Calculated properties

Task: estimate the PBEsol on r2SCAN+rVV10 geometries result for Sr on the Zn site at the 180° domain boundary on the (21-30) plane in wurtzite ZnO (IDB* with kinks 2.5 u.c. apart, migration step = shift of the existing kinks, q = 0, A_wall = 89 Å² per defect) (remark: not checked against measurements).
Answer: defect–domain-wall binding energy (positive = attractive) 0.118 eV and energy difference between the two domains (absolute value) 0.000 eV

Q: What does HSE give for orthorhombic In9Ni4Y11 (space group Cmmm) (relaxed using the r2SCAN functional, c the shortest axis and b the longest)?
A: The areal ballistic conductance for transport normal to the (001) plane is 0.381 ×10¹⁵ S/m², the areal ballistic conductance for transport normal to the (100) plane is 0.180 ×10¹⁵ S/m², the areal ballistic conductance for transport normal to the (010) plane is 0.144 ×10¹⁵ S/m², the areal ballistic conductance for transport normal to the (110) plane is 0.174 ×10¹⁵ S/m², the areal ballistic conductance for transport normal to the (101) plane is 0.375 ×10¹⁵ S/m² and the areal ballistic conductance for transport normal to the (011) plane is 0.378 ×10¹⁵ S/m².